hexagonal AlNiYb [P-62m], (10-10) facet, slab thickness = 11.4 Å
functional: HSE
remark: doubtful
density of states within about 0.2 eV of the Fermi energy: 0.505 states/eV per atom